Computed values

Task: estimate the DLPNO-CCSD(T)/CBS//B3LYP-D4 plus ωB97M-V/SMD solvation result for the aqueous reaction GeF3-NH2 + F⁻ (Ge–N cleavage, cluster model of an oxidized Ge nitride surface) (with 3 extra explicit water molecules and 1 M etchant, via an associative route) (remark: this method missed its lab check).
Answer: relative Gibbs energy of TS4 (Ge-F bond forming, 25 °C, separated reactants = 0) -14.5 kJ mol⁻¹, free energy of the adduct INT4 relative to the isolated reactants at 25 °C -84.0 kJ mol⁻¹, Gibbs free energy of the fifth transition state (Ge–N bond cleavage) relative to the separated reactants at 25 °C -18.4 kJ mol⁻¹ and relative Gibbs energy of the post-reaction complex (25 °C, separated reactants as zero) -63.7 kJ mol⁻¹

Task: estimate the DD-PBE0 on HSE06 geometries result for a P–Fe defect pair (P_N–Fe_Ga) in gallium nitride GaN (charge -1, spin 2, about Cs symmetry, nucleus: Ga with 4 N at 1.91 to 1.96 Å, 3.14 Å from the atom with the most spin, mean of 2 alike) (remark: the isotropic part lacks core polarization).
Answer: isotropic hyperfine parameter a(⁶⁹Ga) 14.9 MHz and anisotropic part (A∥ − a_iso)/2 of the ⁶⁹Ga hyperfine interaction 0.85 MHz

Q: What does BEEF-vdW on rev-vdW-DF2 geometries give for an ordered monolayer of the aminosilane C16H37NSi (O-H* + R-SiMe2(NMe2) → O-SiMe2R* + HNMe2, R = dodecyl) on Si(111), with one OH on each top Si atom (areal density 3.13 nm⁻², 2-molecule supercell) (remark: this kind of calculation missed its lab check; such changes were mostly too negative; includes a rearrangement of the surface)?
A: The work function shift ΔΦ on coating (vacuum-level step, excluding band bending) is -0.37 eV.

Q: What does HSE06 give for S in an interstitial position in magnesium oxide MgO (ground-state configuration along the migration path) (remark: a rival form or path lies close; not checked against measurements)?
A: The lowest principal elastic dipole moment at charge 0 (positive sign: defect expands the lattice) is 26.0 eV, the middle principal value of the elastic dipole tensor Pij at q = 0 (positive = expands the crystal) is 28.7 eV and the maximum eigenvalue of the elastic dipole tensor Pij for q = 0 (positive = expansive) is 39.2 eV.

Task: estimate the optB86b-vdW on r2SCAN geometries result for an Os dopant on a Rh site in cubic Rh-Al compound RhAl (Pm-3m) (chemical-potential range limited by precipitation of the pure elements or by vacancies forming spontaneously, without other compounds as competing phases) (remark: not checked against measurements).
Answer: heat of solution of bulk osmium at the Rh-rich limit 0.87 eV and heat of solution of bulk osmium at the Al-rich limit -0.86 eV

Task: estimate the DD-r2SCAN result for C on La's site in hexagonal La2O3 (P-3m1) (net spin 3 μB at charge +4 and 2 μB at charge +3, in a metastable form at charge +3) (remark: it has rearranged away from the named sites; the same atoms are lower as another defect; the spin is unsure; the host itself traps this carrier about as well).
Answer: charge-state transition level (4+/3+) referenced to the VBM 0.87 eV and charge-state transition level (4+/3+) under the CBM 5.16 eV

Q: What does transition-state theory on r2SCAN+rVV10 give for the reaction Y-O + NH3 → Y-NH2 + H-O of one molecule with one Y-O bond in amorphous-phase Y2O3 (attack at the Y of one YO6 unit, on a typical 2.21 Å bond whose leaving O is shared by 4 Y at 94°, 106° and 132° to it) (remark: not checked against measurements; a learned potential made the glass; other bonds change too; the search is unsure in glasses with a metal; the highest of 2 saddles; includes the molecule's move from another atom, where it may react more easily; the attacked bond doesn't fully break; no tunnelling or back reaction)?
A: The log10(k/s⁻¹) at 400 °C, with the molecule already next to the bond is 5.0 and the log10(k/s⁻¹) at 900 °C, with the molecule already next to the bond is 8.5.

Task: estimate the rev-vdW-DF2 result for interstitial C in the Ti(0001) subsurface (most stable subsurface site at depths of 2.15 to 4.3 Å, 1.9 C per nm²) (remark: magnetic, but relaxed without spin).
Answer: smallest of the three carbon vibration frequencies in the rigid-lattice approximation 550 1/cm, ν_mid(C) (middle of 3 modes, fixed host) 555 1/cm and ν_max(C) (highest of 3 modes, fixed host) 596 1/cm

Q: What does HSE06 give for ZnO (wurtzite), Mn content 16.7% of cation sites (zero pressure, one Zn40Mn8O48 SQS, single-domain state) (remark: not checked against measurements)?
A: The e33 is 1.17 C m⁻², the e31 is -0.57 C m⁻², the e15 is -0.43 C m⁻² and the clamped-film piezoelectric coefficient e31,f is -1.17 C m⁻².

Q: What does r2SCAN+rVV10 give for zinc-doped Hf0.5Zr0.5O2, monoclinic P21/c polymorph, 3.12% cation-site substitution, 1.56% of O sites vacant as compensation (coherent with the (111) plane of the polar phase at +2% biaxial strain, in its own most stable orientation, one SQS supercell (Zr16Hf15ZnO63))?
A: The Born effective charge Z* of Zn (average) is 2.46 e, the Born effective charge Z* of Hf (average) is 5.18 e, the Born effective charge Z* of Zr (average) is 5.25 e and the Born effective charge Z* of O (average) is -2.61 e.

Task: estimate the r2SCAN with semicore states result for an O atom (bonded to 1 In, 1 Ga and 1 Zn at 1.82 to 2.12 Å) in amorphous In-Ga-Zn oxide (In:Ga:Zn = 2:1:2) (defect-free, quenched sample 7) (remark: such values missed their lab check; a learned potential made the glass).
Answer: ¹⁷O quadrupolar coupling constant C_Q 5.30 MHz

Task: estimate the transition-state theory on HSE06-D3(BJ)//r2SCAN+rVV10 result for the etch step (*O)3Si(CH3) + H2O(g) → (*O)2Si(CH3)(OH) + *OH (H2O breaking the Si-O back bond) on α-cristobalite SiO2(101) with 4.9 single silanols per nm² (1.63 nm² cell) (remark: r2SCAN+rVV10 missed its lab check on barriers).
Answer: log base 10 of the per-second reaction rate constant of the adsorbed species at 25 °C -23.6 and log base 10 of the per-second reaction rate constant of the adsorbed species at 250 °C -8.2

Q: What does LAK on r2SCAN geometries give for an O atom (bonded to 3 Ga; 2.88 Å from the defect) at an O vacancy (charge +2; the missing O was bonded to 1 In and 2 Ga; nearest metals Ga at 2.6 Å, In at 2.6 Å, Ga at 2.8 Å, Ga at 3.0 Å and Ga at 3.2 Å) in amorphous mixed oxide of indium, gallium and zinc in the atomic proportions 1:4:1 (remark: such values missed their lab check; a learned potential made the glass)?
A: The ¹⁷O quadrupolar coupling constant C_Q is 4.52 MHz.

Q: What does RPBE on rescaled r2SCAN geometries give for a free-standing [0001] NW (diameter 0.97 nm) of trigonal Pd-Al compound Pd2Al3 (P-3m1) (periodic Al14Pd10 cell of 24 atoms, current parallel to the wire, at 300 K) (remark: not checked against measurements)?
A: The ballistic conductance G with a rigid -0.2 eV shift of the Fermi level is 6.22 G₀, the ballistic conductance G with a rigid -0.1 eV shift of the Fermi level is 6.59 G₀, the ballistic conductance G with a rigid +0.1 eV shift of the Fermi level is 6.24 G₀ and the ballistic conductance G with a rigid +0.2 eV shift of the Fermi level is 6.02 G₀.

Task: estimate the HSE06 on r2SCAN geometries result for an O atom (bonded to 2 In, 1 Ga and 1 Zn; 2.55 Å from the defect) at an O vacancy holding one H (charge +1; as H on metal; the missing O was bonded to 2 In, 1 Ga and 1 Zn; nearest metals Ga at 1.7 Å, In at 2.2 Å, In at 2.3 Å, Zn at 2.7 Å and Ga at 3.2 Å) in amorphous In-Ga-Zn oxide (In:Ga:Zn = 3:1:1) (remark: such values missed their lab check; a learned potential made the glass; includes a lasting rearrangement of the glass).
Answer: ¹⁷O quadrupolar coupling constant C_Q 3.28 MHz

Q: What does HSE06 on r2SCAN geometries give for a Zn atom (bonded to 4 O; 2.58 Å from the defect) at an O vacancy (charge +2; the missing O was bonded to 2 In and 2 Zn; nearest metals Zn at 1.8 Å, In at 2.6 Å, Zn at 2.6 Å, In at 2.7 Å and In at 3.4 Å) in amorphous In-Ga-Zn oxide (In:Ga:Zn = 2:1:3) (remark: such values missed their lab check; a learned potential made the glass; includes a lasting rearrangement of the glass)?
A: The ⁶⁷Zn C_Q is 18.9 MHz.

Q: What does RPBE on rescaled r2SCAN geometries give for the Ti_Ru-H_i pair in hexagonal Ru (P6_3/mmc) (supercell, N_sites = 96) (remark: not checked against measurements; only an order of magnitude, with no vibrational entropy)?
A: The log₁₀ Keq for the pairing reaction X + Y ⇌ XY at 100 °C (dilute limit, concentrations normalized per host atom) is 2.8 and the log₁₀ Keq for the pairing reaction X + Y ⇌ XY at 400 °C (dilute limit, concentrations normalized per host atom) is 2.0.

Task: estimate the RPBE//r2SCAN+rVV10 result for a neutral Ga atom on Si's site in adsorbate-free As-terminated Si(001) surface with 2×1 periodicity (in-plane supercell area 2.36 nm²) (remark: r2SCAN+rVV10 missed its lab check).
Answer: segregation energy from layer 9 to layer 2, negative if favorable -0.39 eV, energy of the atom in the third layer between the dimer rows relative to the ninth layer -0.22 eV, E_seg(9→4), inter-row site, negative = favourable -0.12 eV, fourth-layer segregation energy under a dimer row, referenced to the ninth layer, negative if favourable 0.14 eV and E_seg, 9th → 6th layer (negative if favorable) -0.02 eV

Task: estimate the PBEsol on r2SCAN geometries result for a Nb dopant on a Ru site in cubic Ru-Ti compound RuTi (Pm-3m) (remark: not checked against measurements).
Answer: Nb impurity formation energy, referenced to bulk Nb and bulk Ru 1.52 eV

Task: estimate the ωB97M-V//ωB97X-D3(BJ) result for the reactant complex of the gas-phase ligand exchange B(CH3)3 + SiH3N(CH3)2 → B(CH3)2(N(CH3)2) + SiH3CH3 (singlet) (remark: not checked against measurements).
Answer: enthalpy change from the free reactants at 298 K -45.9 kJ mol⁻¹

Q: What does DD-PBE0 on HSE06 geometries give for Si on N's site next to Ti on Si's site in beta-Si3N4 (P63/m) (charge +3, spin 1, on the N site with 3 Si at a mean 1.74 Å, about Cs symmetry, nucleus: Si with 4 N at 1.72 to 1.78 Å, 3.99 Å from the atom with the most spin, mean of 2 alike)?
A: The site spin magnetisation (Voronoi-cell integration) is 0.004 electrons.

Task: estimate the HSE06 result for an Y–Al defect pair (Y_Ge–Al_Ge) in quartz-type GeO2 (charge -1, spin 1/2, about C1 symmetry, nucleus: Al with 4 O at 1.72 to 1.81 Å, part of the defect, 1.81 Å from the atom with the most spin) (remark: the isotropic part lacks core polarization).
Answer: aluminum-27 A-tensor principal value closest to zero -25.7 MHz, principal ²⁷Al hyperfine coupling of second-largest magnitude -29.4 MHz and ²⁷Al principal hyperfine constant Aii (largest in magnitude) -30.0 MHz

Task: estimate the r²SCAN result for Al-for-Ni substitution at the (111) twin interface in MnP-type NiSi (A = 1.14 nm² per solute) (remark: not checked against measurements; the cut leaves faces that lie above the crystal's plain ones).
Answer: change in Griffith work of interfacial separation per solute atom (Rice-Wang, negative if embrittling), solute kept at the site where cleavage finds it -0.58 eV, ΔW_sep (solute at its as-cleaved surface site) -0.08 J/m² and surface segregation energy from a substitutional site in bulk NiSi, solute left at its as-cleaved site (negative if bound) -1.91 eV

Task: estimate the r2SCAN-D4//ωB97X-D3(BJ) result for the gas-phase abstraction Cu(hfac)(cod) + OH → Cu(cyclo[CH2CH2CHCHCH2CHCHCH])(hfac) + H2O (cod: 1,5-cyclooctadiene, hfac: hexafluoroacetylacetonate) (remark: the same calculation in ωB97M-V missed its lab check on activation energies).
Answer: enthalpy of the doublet transition state relative to the separated reactants at 298 K -82.8 kJ mol⁻¹